Task: estimate the r²SCAN result for an O atom (neighbours Ga at 1.88 Å (which has 4 O), Ga at 1.92 Å (4 O), In at 2.23 Å (4 O); 2.97 Å from the defect) at an O vacancy holding one H (charge 0; as H on metal; the missing O was bonded to 1 In and 2 Ga; nearest metals Ga at 1.7 Å, Ga at 1.7 Å, Zn at 2.9 Å, In at 3.4 Å and Zn at 3.5 Å) in amorphous InGaZnO4 (cooled at 270 K/ps) (remark: a learned potential made the glass; this form is never the stable one in HSE06).
Answer: s contribution to the local spin moment in the PAW sphere 0.006 electrons and p-orbital spin population in the atom's PAW sphere 0.053 electrons

Task: estimate the RPBE on r2SCAN geometries result for the point defect Be_C in TaC in Fm-3m (remark: not checked against measurements).
Answer: heat of solution of beryllium (references: bulk Be, diamond-phase carbon) 1.77 eV

Task: estimate the r²SCAN result for a Ga atom (bonded to 4 O; 3.50 Å from the defect) at an O vacancy holding two H (charge +2; as one H on metal and a hydroxyl; the missing O was bonded to 2 In and 2 Ga; nearest metals Ga at 1.9 Å, In at 2.2 Å, In at 2.3 Å, Ga at 3.3 Å and Ga at 3.5 Å) in amorphous ternary oxide containing indium and gallium in a mole ratio of 2 to 1 (remark: not checked against measurements; a learned potential made the glass; without the cell's charged background, about 0.2 eV higher per unit of positive charge; with the core hole its sign may differ).
Answer: Ga 1s XPS binding energy shift (initial-state approximation) referenced to the mean of all Ga sites in the defect-free film 0.22 eV and initial-state Ga 1s core-level binding energy shift relative to the same atom in the defect-free structure 0.12 eV

Task: estimate the RPBE//r2SCAN+rVV10 result for the reaction HBr(g) → HBr(surface, split or whole) on hexagonal La2O3(0001), originally bare, with an adsorbed HBr density of 1.7 nm⁻² (1.20 nm² surface cell) (remark: not checked against measurements).
Answer: integral reaction energy at this coverage, averaged from zero coverage -1.38 eV and average reaction energy from 0.8 per nm² to this coverage -1.54 eV

Q: What does DD-r2SCAN give for the point defect Ag_In in bixbyite In2O3 in Ia-3 (energetically preferred configuration in each charge state) (remark: not checked against measurements)?
A: The ε(0/−) − Ev is 2.30 eV, the pressure coefficient of the (0/-1) charge transition level with respect to the valence band edge is 19 meV/GPa and the pressure coefficient of the depth of the (0/-1) charge transition level below the conduction band edge is 17 meV/GPa.

Task: estimate the rev-vdW-DF2 result for the transfer of one hydrogen atom from Si2H6* to the surface, leaving SiH3SiH2*, on Cl-modified NiSi(111) (Ni/Si-terminated, 6.9 preadsorbed Cl/nm²) (surface cell area 1.16 nm²) (remark: not checked against measurements; the layer rearranges into a higher form than its reference, and a lower one may exist).
Answer: ΔE_rxn (species adsorbed separately) -0.25 eV

Q: What does r2SCAN+rVV10 give for Sb substituting for Si at the coincidence interface of C54 TiSi2(001) with two sheets of graphene (one solute atom per 0.59 nm², matched at 1:4 surface cells, rotated by 0.1°, graphene strained by -2.8% and -3.4%, with a the shortest axis and c the longest) (remark: the same calculation in r2SCAN missed its lab check; an idealized interface, with no sites tried inside the graphene; the fracture surfaces are metastable)?
A: The Rice-Wang change in work of separation per solute atom, solute on the TiSi2 fracture surface (negative if embrittling) is -0.15 eV and the segregation-induced change in W_sep per unit area (solute staying on the TiSi2 fracture surface) is -0.04 J/m2.

Q: What does LAK on r2SCAN geometries give for an O atom (bonded to 3 In and 1 Zn; 3.22 Å from the defect) at an O vacancy with one H 2.3 Å away (charge -1; as H on metal; the missing O was bonded to 1 In and 3 Zn; the metals nearest to the vacant site are In at 1.5 Å, Zn at 1.7 Å, Zn at 1.9 Å, Zn at 2.4 Å and Zn at 3.4 Å) in amorphous ternary oxide containing indium and zinc in a mole ratio of 1 to 1 (remark: such values missed their lab check; a learned potential made the glass; it may ionize in a larger cell; metals trap two of the electrons, and in HSE06 such forms are almost never as stable as charge +1)?
A: The NQCC C_Q for ¹⁷O is 2.49 MHz.

Q: What does binary-encounter-Bethe (BEB) theory on G0W0 levels//ωB97X-D3(BJ) give for gaseous MoPhF5 (name: pentafluoro(phenyl)molybdenum) (remark: not checked against measurements)?
A: The Maxwellian electron-impact ionization rate coefficient at Te = 2 eV is 3.4e-16 m³/s, the Maxwellian electron-impact ionization rate coefficient at Te = 3 eV is 3e-15 m³/s, the Maxwellian electron-impact ionization rate coefficient at Te = 5 eV is 2.2e-14 m³/s and the Maxwellian electron-impact ionization rate coefficient at Te = 10 eV is 1.3e-13 m³/s.

Q: What does PBEsol on HSE06 geometries give for the Lu_Hf–F_O center in baddeleyite-type HfO2 (charge +1, spin 1/2, on the O site with 3 Hf at a mean 2.08 Å, about C1 symmetry, nucleus: O with 3 Hf at 2.04 to 2.16 Å, 2.83 Å from the atom with the most spin)?
A: The ¹⁷O isotropic hyperfine coupling constant is -3.60 MHz, the ¹⁷O anisotropic hfi parameter (A∥ − a)/2 is -8.79 MHz, the oxygen-17 quadrupole coupling constant (QCC) is -0.92 MHz and the site spin magnetisation (Voronoi-cell integration) is 0.056 electrons.

Task: estimate the B3LYP-D4/C-PCM result for HF/HCl-induced Si–N scission in Si(CH3)(NH2)2-NHSiH3 (a cluster mimicking SiCN) in aqueous medium (extra explicit H2O: 3, etchant: 1 mol/L, preassociated, mechanism: associative) (remark: this method missed its lab check; probably overstates the barrier, as another protonated group would leave first; ωB97M-V's Si-N barriers are far below those from measured etch rates).
Answer: Gibbs free energy rise ΔG (25 °C, between the two barrier-defining points of ωB97M-V) 49.1 kJ/mol

Q: What does rev-vdW-DF2 give for an ordered monolayer of the phosphonic acid C12H27O3P (R-PO(OH)2 → RPO3* + H2, R = dodecyl) on clean Rh(111) single-crystal surface (2-molecule cell, 4.6 molecules/nm²) (remark: not checked against measurements)?
A: The energy change per molecule on reaction of the gas with the uncoated surface (negative if energy is released) is -1.70 eV, the reaction energy per unit area relative to the uncoated surface and gas-phase molecules (negative = favorable) is -7.8 eV/nm² and the bare-surface work function Φ0 is 5.46 eV.

Task: estimate the G0W0@ωB97X-D3(BJ)//ωB97X-D3(BJ) result for gaseous TiCl(NH2)3 (name: triamidochlorotitanium) (remark: not checked against measurements).
Answer: ionisation energy of occupied level 7, counted from the highest, degenerate levels grouped 23.4 eV and ionisation energy of occupied level 8, counted from the highest, degenerate levels grouped 26.0 eV

Task: estimate the LAK on r2SCAN geometries result for 3C-SiC (F-43m) with V on 1.56% of the Si sites (7.6×10²⁰ cm⁻³) (periodic array of neutral dopants, at the undoped r2SCAN lattice, site symmetry -42m, no spin-orbit coupling) (remark: not checked against measurements; another form is close in energy, and other methods may prefer it; one dopant per cell can't show mixed charge states).
Answer: host-band free-carrier density normalised to the dopant density 0.00

Q: What does HSE06 give for the V_Si–Cl_C center in 4H-SiC in P63mc (energetically preferred configuration in each charge state) (remark: not checked against measurements)?
A: The trace of the relaxation volume tensor for q = -1, EF at the VBM is 7.8 Å3, the defect relaxation volume in charge state -1 at EF = E_CBM is 7.4 Å3, the ∂E^f/∂ε_biax, (001) plane, tensile ε > 0, q = -1, EF = VBM is -152 meV/%, the strain derivative of the defect formation energy for uniaxial stress along [100] (tensile strain positive), charge state -1, EF at the VBM, minimum over defect orientations is -108 meV/% and the formation energy change per unit tensile strain under [100] uniaxial stress, highest value over orientations, q = -1, EF at the valence band maximum is -36 meV/%.

Task: estimate the RPBE on r2SCAN geometries result for an extra Sb atom in amorphous Ta4N5 (relaxed from the largest voids, mean over sites) (remark: not checked against measurements; a learned potential made the glass; an estimate, as the glass settled further at some sites).
Answer: formation energy in the Sb-rich limit (bulk Sb reference) 1.62 eV

Q: What does RPBE//r2SCAN+rVV10 give for the reaction N-SiH2(NEt2)* + NH3 + NH3 → N-SiH2(NH2)* + HNEt2 + NH3 (co-reactant's ligand exchange; following N-H* + SiH2(NEt2)2 → N-SiH2(NEt2)* + HNEt2; the grafted Si is bonded to one NH of the surface) on (0001) surface of β-Si3N4 covered with NH2 (6.0 nm⁻²) and NH (6.0 nm⁻²) (1.50 nm² supercell) (remark: not checked against measurements)?
A: The joint adsorption energy of both molecules before reaction, negative if bound is -0.17 eV, the reaction energy after byproduct desorption, relative to the separated reactants is -0.37 eV, the reaction energy ΔE from non-interacting reactants to adsorbed products, desorption not included is -0.22 eV and the desorption energy of both gaseous products is -0.15 eV.

Q: What does r2SCAN+rVV10 with HSE06 band edges give for the point defect Ir_As in monoclinic As2Se3 (occupying 4e with 3 Se neighbours at an average 2.43 Å) (remark: a lower state may be missing; spin-orbit coupling matters here, and is left out; less sure for a partly filled d or f shell; a charge may not be stable)?
A: The ε(2−/3−) − Ev is 1.71 eV and the Ec − ε(2−/3−) is 0.28 eV.

Task: estimate the HSE06 result for the point defect Ti_B in cubic BAs (energetically preferred configuration in each charge state) (remark: not checked against measurements).
Answer: trace of the relaxation volume tensor for q = -1, EF at the VBM 20.7 Å3, defect relaxation volume in charge state -1 at EF = E_CBM 21.8 Å3, ∂E^f/∂ε_biax, (001) plane, tensile ε > 0, q = -1, EF = VBM -287 meV/% and rate of change of formation energy with axial tensile strain, stress applied along [110] only, charge -1, electron chemical potential at the valence band maximum -141 meV/%

Q: What does HSE06 on r2SCAN geometries give for an O atom (neighbours Ga at 1.88 Å (which has 5 O), Ga at 1.89 Å (5 O), Ga at 1.98 Å (4 O); 2.93 Å from the defect) at an O vacancy (charge 0; the missing O was bonded to 3 Ga; nearest metals Ga at 1.4 Å, Ga at 1.7 Å, Ga at 2.8 Å, Ga at 3.1 Å and Ga at 3.3 Å) in amorphous ternary oxide containing indium and gallium in a mole ratio of 1 to 5 (remark: such values missed their lab check; a learned potential made the glass; includes a lasting rearrangement of the glass)?
A: The NQCC C_Q for ¹⁷O is 4.03 MHz and the electric field gradient asymmetry parameter is 0.46.

Q: What does HSE06 on r2SCAN geometries give for a knocked-on gallium atom in GaP in F-43m (PKA coordinated by 4 P, 144-atom supercell, 0 K, recoil direction [-1 -0.72 0.65], 11° from the direction to a bonded neighbor, impact parameter 0.5 Å with the P atom 2.3 Å ahead, single trajectory, PKA energy 17.2 eV) (remark: not checked against measurements)?
A: The trajectory maximum of E_pot − E_pot(perfect crystal) is 15.15 eV.

Task: estimate the rev-vdW-DF2 result for the reaction Si3H8* → SiH3SiH2* + SiH3* on Ni-terminated δ-Ni2Si(100) (axes b < a < c) precovered with 5.7 Cl per nm² (1.05 nm² cell) (remark: this method missed its lab check on clean surfaces' barriers; only an estimate, as no saddle converged).
Answer: apparent activation energy relative to the gas-phase reactant -0.78 eV

Task: estimate the PBEsol result for the band of the bend of CH bonded to two C and Hf (mixed with the C-C stretch of CH bonded to two C and Hf; the 4th highest in wavenumber of 6 such; 2 modes per cell) at the reacting site before the step O-H* + (O)2Hf(C5H5)(NMe2)* → (O)3Hf(C5H5)* + HNMe2 (earlier: HfCp(NMe2)3 binds at O-H and loses NMe2 as HNMe2, then the grafted group loses NMe2 as HNMe2 to another O-H) on amorphous SiO2 with 4.1 OH/nm² (cell area 1.5 nm²) (remark: not checked against measurements; one small patch, and a learned potential made the glass).
Answer: infrared intensity I⊥ (per cell, field perpendicular to the surface plane) 19 km/mol

Task: estimate the r2SCAN+rVV10 result for a neutral In atom on Si's site in Si(001)-(2×1):H at −1.5% in-plane strain (2.29 nm² supercell) (remark: its k-points omit Γ, so the gap may be too wide).
Answer: computed gap of the thin slab with its surface states (with In in the fourth atomic layer (between the dimer rows)) 0.13 eV and computed gap of the thin slab with its surface states (with In in the fourth atomic layer (under a dimer row)) 0.10 eV

Task: estimate the PBEsol result for the 8-formula-unit SrZrO3 perovskite supercell with 1 La substituted for Sr and 1 N for O (most stable configuration found, stress-free, Pm symmetry, pseudocubic setting (a ≤ b ≤ c)) (remark: not checked against measurements; includes local shifts around the defects).
Answer: avg. Zr polar shift ∥ a 0.000 Å, average polar displacement of Zr along b 0.006 Å and site-averaged Zr polar displacement δc 0.000 Å

Q: What does r2SCAN+rVV10 give for ZrCl4 on a GaN(10-10) slab terminated by one OH per top Ga atom and one H per top N atom (1.01 intact molecules per nm²)?
A: The adsorbate charge state from Bader charge analysis (net charge, electron gain negative) is -0.11 e and the vacuum level shift ΔE_vac due to adsorption is 1.39 eV.

Task: estimate the r2SCAN on HSE06 geometries result for Mg on Zr's site next to N on O's site in monoclinic ZrO2 in P21/c (charge +2, spin 1/2, on the O site with 3 Zr at a mean 2.09 Å, about C1 symmetry, nucleus: O with 1 N at 1.31 Å and 2 Zr at 2.17 to 2.47 Å, 1.31 Å from the atom with the most spin) (remark: in a test radical the isotropic part was over 25% off the all-electron value).
Answer: ¹⁷O isotropic hyperfine coupling constant -31.4 MHz and ¹⁷O anisotropic hfi parameter (A∥ − a)/2 -37.3 MHz

Q: What does ωB97M-V/C-PCM//B3LYP-D4 with no outer waters and a literature proton hydration energy give for the aqueous equilibrium [Co(NO3)(H2O)5]²⁺ ⇌ [Co(NO3)(OH)(H2O)4]⁺ + H⁺ (ligand, in any protonation state: nitrate) (remark: the same calculation in ωB97M-V/SMD missed its lab check; a closed shell was kept, though an open one is lower)?
A: The pKa value at 25 °C is -9.1.

Task: estimate the ωB97M-V//ωB97X-D3(BJ) result for the gas-phase dissociation Ta(NMe2)5⁺ → Ta(NMe2)4 + NMe2⁺ (rearranged) (remark: not checked against measurements).
Answer: 0 K dissociation energy 2.33 eV

Task: estimate the r²SCAN result for the S_As–C_As center in GaAs (energetically preferred configuration in each charge state).
Answer: defect relaxation volume for q = 0 -29.8 Å3, lower bound over defect orientations of the formation energy change per unit tensile biaxial strain in the (001) plane, defect charge 0 147 meV/%, (dE_f/dε_∥)_max over orientations, (001) biaxial strain, tension positive, q = 0 158 meV/%, lowest slope of formation energy vs. tensile strain among defect orientations, uniaxial stress along [110], charge 0 64 meV/% and rate of change of the formation energy with uniaxial-stress tensile strain along [110], q = 0, highest value over orientations 82 meV/%

Task: estimate the LC-ωPBE-D3(BJ)/SMD//B3LYP-D4 result for aqueous H2O2 oxidation, with HF participating, of the Ge–Si bond in a cluster mimicking SiGe (Ge(OH)3-SiH3) (1 mol dm⁻³ preassociated etchant, 3 further water molecules treated explicitly, oxidation in more than one elementary step) (remark: this method missed its lab check; no saddle was found, so a constrained structure stands in for it).
Answer: Gibbs free energy of TS2 (Ge–Si bond cleavage) relative to the separated reactants at 25 °C 42.1 kJ/mol

Q: What does a mean-field microkinetic model on rev-vdW-DF2 (worse than guessing on published processes) give for thermal ALD of Mo on Mo(111) from MoCl4, then Si2H6 (doses: 10 Pa for 2 s then 100 Pa for 10 s, with 5 s purges) (remark: this model missed its lab check; some by-products' volatility is assumed; by-products leave only because the model's crowding weakens their binding; self-limited growth, with solid MoSi2 favoured)?
A: The net Mo deposition per ALD cycle at 300 °C is 2.6 atoms/nm².